{"compound": "amorphous 38.5Al2O3-51.9TiO2-9.6Ta2O5 (mol%)", "method": "r²SCAN+rVV10", "remark": "a learned potential made the glass", "Cahill minimum lattice thermal conductivity at 300 K [W m⁻¹ K⁻¹]": 1.2, "glass-limit thermal conductivity from Cahill's formula for T ≫ Θ_D [W m⁻¹ K⁻¹]": 1.5, "longitudinal acoustic velocity [km s⁻¹]": 6.48, "transverse sound speed c_T [km s⁻¹]": 3.58}
{"compound": "amorphous 80SiO2-12SrO-8CaO (mol%)", "method": "r²SCAN+rVV10", "remark": "a learned potential made the glass", "Cahill minimum lattice thermal conductivity at 300 K [W m⁻¹ K⁻¹]": 0.98, "glass-limit thermal conductivity from Cahill's formula for T ≫ Θ_D [W m⁻¹ K⁻¹]": 1.1, "longitudinal acoustic velocity [km s⁻¹]": 5.40, "transverse sound speed c_T [km s⁻¹]": 3.19}
{"compound": "a-Al0.63Si0.32B0.05O0.955N0.47", "method": "r²SCAN+rVV10", "remark": "a learned potential made the glass", "Cahill minimum lattice thermal conductivity at 300 K [W m⁻¹ K⁻¹]": 1.4, "glass-limit thermal conductivity from Cahill's formula for T ≫ Θ_D [W m⁻¹ K⁻¹]": 1.9, "longitudinal acoustic velocity [km s⁻¹]": 8.08, "transverse sound speed c_T [km s⁻¹]": 4.57}
{"compound": "a-Ga7Te78Se15", "method": "r²SCAN+rVV10", "remark": "a learned potential made the glass; its conductivities tend to be high", "Cahill minimum lattice thermal conductivity at 300 K [W m⁻¹ K⁻¹]": 0.23, "glass-limit thermal conductivity from Cahill's formula for T ≫ Θ_D [W m⁻¹ K⁻¹]": 0.23, "longitudinal acoustic velocity [km s⁻¹]": 2.13, "transverse sound speed c_T [km s⁻¹]": 1.15}
{"compound": "a-Y0.38Al0.34Hf0.28O0.753N0.591", "method": "r²SCAN+rVV10", "remark": "a learned potential made the glass", "Cahill minimum lattice thermal conductivity at 300 K [W m⁻¹ K⁻¹]": 1.0, "glass-limit thermal conductivity from Cahill's formula for T ≫ Θ_D [W m⁻¹ K⁻¹]": 1.1, "longitudinal acoustic velocity [km s⁻¹]": 5.55, "transverse sound speed c_T [km s⁻¹]": 2.99}
{"compound": "amorphous 38.9Al2O3-61.1HfO2 (mol%)", "method": "r²SCAN+rVV10", "remark": "a learned potential made the glass", "Cahill minimum lattice thermal conductivity at 300 K [W m⁻¹ K⁻¹]": 1.1, "glass-limit thermal conductivity from Cahill's formula for T ≫ Θ_D [W m⁻¹ K⁻¹]": 1.3, "longitudinal acoustic velocity [km s⁻¹]": 5.62, "transverse sound speed c_T [km s⁻¹]": 3.02}
{"compound": "amorphous 62.3HfO2-16.9Y2O3-13Al2O3-7.8ZrO2 (mol%)", "method": "r²SCAN+rVV10", "remark": "a learned potential made the glass", "Cahill minimum lattice thermal conductivity at 300 K [W m⁻¹ K⁻¹]": 0.97, "glass-limit thermal conductivity from Cahill's formula for T ≫ Θ_D [W m⁻¹ K⁻¹]": 1.1, "longitudinal acoustic velocity [km s⁻¹]": 5.09, "transverse sound speed c_T [km s⁻¹]": 2.74}
{"compound": "amorphous Al60Zn27P13 oxide", "method": "r²SCAN+rVV10", "remark": "a learned potential made the glass", "Cahill minimum lattice thermal conductivity at 300 K [W m⁻¹ K⁻¹]": 1.2, "glass-limit thermal conductivity from Cahill's formula for T ≫ Θ_D [W m⁻¹ K⁻¹]": 1.5, "longitudinal acoustic velocity [km s⁻¹]": 6.59, "transverse sound speed c_T [km s⁻¹]": 3.51}
{"compound": "amorphous 65.3Al2O3-34.7SrO (mol%)", "method": "r²SCAN+rVV10", "remark": "a learned potential made the glass", "Cahill minimum lattice thermal conductivity at 300 K [W m⁻¹ K⁻¹]": 1.1, "glass-limit thermal conductivity from Cahill's formula for T ≫ Θ_D [W m⁻¹ K⁻¹]": 1.4, "longitudinal acoustic velocity [km s⁻¹]": 6.43, "transverse sound speed c_T [km s⁻¹]": 3.53}
{"compound": "amorphous 55Al2O3-29La2O3-16Nb2O5 (mol%)", "method": "r²SCAN+rVV10", "remark": "a learned potential made the glass", "Cahill minimum lattice thermal conductivity at 300 K [W m⁻¹ K⁻¹]": 1.0, "glass-limit thermal conductivity from Cahill's formula for T ≫ Θ_D [W m⁻¹ K⁻¹]": 1.1, "longitudinal acoustic velocity [km s⁻¹]": 5.55, "transverse sound speed c_T [km s⁻¹]": 2.89}
{"compound": "a-B49N21H30 (ρ = 2.272 g/cm³)", "method": "r²SCAN+rVV10", "remark": "a learned potential made the glass", "Cahill minimum lattice thermal conductivity at 300 K [W m⁻¹ K⁻¹]": 2.0, "glass-limit thermal conductivity from Cahill's formula for T ≫ Θ_D [W m⁻¹ K⁻¹]": 4.2, "longitudinal acoustic velocity [km s⁻¹]": 11.9, "transverse sound speed c_T [km s⁻¹]": 6.99}
{"compound": "amorphous Si75P25 oxide", "method": "r²SCAN+rVV10", "remark": "a learned potential made the glass", "Cahill minimum lattice thermal conductivity at 300 K [W m⁻¹ K⁻¹]": 0.97, "glass-limit thermal conductivity from Cahill's formula for T ≫ Θ_D [W m⁻¹ K⁻¹]": 1.1, "longitudinal acoustic velocity [km s⁻¹]": 5.29, "transverse sound speed c_T [km s⁻¹]": 3.25}
{"compound": "a-As18S82", "method": "r²SCAN+rVV10", "remark": "a learned potential made the glass; its conductivities tend to be high", "Cahill minimum lattice thermal conductivity at 300 K [W m⁻¹ K⁻¹]": 0.31, "glass-limit thermal conductivity from Cahill's formula for T ≫ Θ_D [W m⁻¹ K⁻¹]": 0.31, "longitudinal acoustic velocity [km s⁻¹]": 2.44, "transverse sound speed c_T [km s⁻¹]": 1.30}
{"compound": "amorphous Si50N39H11 at 2.552 g/cm³", "method": "r²SCAN+rVV10", "remark": "a learned potential made the glass", "Cahill minimum lattice thermal conductivity at 300 K [W m⁻¹ K⁻¹]": 1.4, "glass-limit thermal conductivity from Cahill's formula for T ≫ Θ_D [W m⁻¹ K⁻¹]": 1.9, "longitudinal acoustic velocity [km s⁻¹]": 8.70, "transverse sound speed c_T [km s⁻¹]": 5.10}
{"compound": "a-Si26Ge24Te26Se24", "method": "r²SCAN+rVV10", "remark": "a learned potential made the glass; its conductivities tend to be high", "Cahill minimum lattice thermal conductivity at 300 K [W m⁻¹ K⁻¹]": 0.34, "glass-limit thermal conductivity from Cahill's formula for T ≫ Θ_D [W m⁻¹ K⁻¹]": 0.34, "longitudinal acoustic velocity [km s⁻¹]": 2.80, "transverse sound speed c_T [km s⁻¹]": 1.58}
{"compound": "amorphous 90La2O3-10Al2O3 (mol%)", "method": "r²SCAN+rVV10", "remark": "a learned potential made the glass", "Cahill minimum lattice thermal conductivity at 300 K [W m⁻¹ K⁻¹]": 0.70, "glass-limit thermal conductivity from Cahill's formula for T ≫ Θ_D [W m⁻¹ K⁻¹]": 0.76, "longitudinal acoustic velocity [km s⁻¹]": 4.48, "transverse sound speed c_T [km s⁻¹]": 2.23}
{"compound": "a-Ge41Te59", "method": "r²SCAN+rVV10", "remark": "a learned potential made the glass; its conductivities tend to be high", "Cahill minimum lattice thermal conductivity at 300 K [W m⁻¹ K⁻¹]": 0.29, "glass-limit thermal conductivity from Cahill's formula for T ≫ Θ_D [W m⁻¹ K⁻¹]": 0.29, "longitudinal acoustic velocity [km s⁻¹]": 2.53, "transverse sound speed c_T [km s⁻¹]": 1.38}
{"compound": "a-Ge44Sb20Te30Se6", "method": "r²SCAN+rVV10", "remark": "a learned potential made the glass; its conductivities tend to be high", "Cahill minimum lattice thermal conductivity at 300 K [W m⁻¹ K⁻¹]": 0.33, "glass-limit thermal conductivity from Cahill's formula for T ≫ Θ_D [W m⁻¹ K⁻¹]": 0.33, "longitudinal acoustic velocity [km s⁻¹]": 2.75, "transverse sound speed c_T [km s⁻¹]": 1.51}
{"compound": "a-Ge44Si21Te23Se12", "method": "r²SCAN+rVV10", "remark": "a learned potential made the glass; its conductivities tend to be high", "Cahill minimum lattice thermal conductivity at 300 K [W m⁻¹ K⁻¹]": 0.45, "glass-limit thermal conductivity from Cahill's formula for T ≫ Θ_D [W m⁻¹ K⁻¹]": 0.46, "longitudinal acoustic velocity [km s⁻¹]": 3.46, "transverse sound speed c_T [km s⁻¹]": 1.99}
{"compound": "a-Ga22Se78", "method": "r²SCAN+rVV10", "remark": "a learned potential made the glass; its conductivities tend to be high", "Cahill minimum lattice thermal conductivity at 300 K [W m⁻¹ K⁻¹]": 0.29, "glass-limit thermal conductivity from Cahill's formula for T ≫ Θ_D [W m⁻¹ K⁻¹]": 0.29, "longitudinal acoustic velocity [km s⁻¹]": 2.37, "transverse sound speed c_T [km s⁻¹]": 1.28}
{"compound": "amorphous 50SiO2-33BaO-17TiO2 (mol%)", "method": "r²SCAN+rVV10", "remark": "a learned potential made the glass", "Cahill minimum lattice thermal conductivity at 300 K [W m⁻¹ K⁻¹]": 0.77, "glass-limit thermal conductivity from Cahill's formula for T ≫ Θ_D [W m⁻¹ K⁻¹]": 0.84, "longitudinal acoustic velocity [km s⁻¹]": 4.47, "transverse sound speed c_T [km s⁻¹]": 2.38}
{"compound": "amorphous Si64Mg36 oxynitride with 29% N", "method": "r²SCAN+rVV10", "remark": "a learned potential made the glass", "Cahill minimum lattice thermal conductivity at 300 K [W m⁻¹ K⁻¹]": 1.3, "glass-limit thermal conductivity from Cahill's formula for T ≫ Θ_D [W m⁻¹ K⁻¹]": 1.7, "longitudinal acoustic velocity [km s⁻¹]": 7.46, "transverse sound speed c_T [km s⁻¹]": 4.22}
{"compound": "a-Sb16Sn9Se75", "method": "r²SCAN+rVV10", "remark": "a learned potential made the glass; its conductivities tend to be high", "Cahill minimum lattice thermal conductivity at 300 K [W m⁻¹ K⁻¹]": 0.26, "glass-limit thermal conductivity from Cahill's formula for T ≫ Θ_D [W m⁻¹ K⁻¹]": 0.26, "longitudinal acoustic velocity [km s⁻¹]": 2.18, "transverse sound speed c_T [km s⁻¹]": 1.18}
{"compound": "amorphous Ge46In16Se38", "method": "r²SCAN+rVV10", "remark": "a learned potential made the glass; its conductivities tend to be high", "Cahill minimum lattice thermal conductivity at 300 K [W m⁻¹ K⁻¹]": 0.43, "glass-limit thermal conductivity from Cahill's formula for T ≫ Θ_D [W m⁻¹ K⁻¹]": 0.45, "longitudinal acoustic velocity [km s⁻¹]": 3.34, "transverse sound speed c_T [km s⁻¹]": 1.83}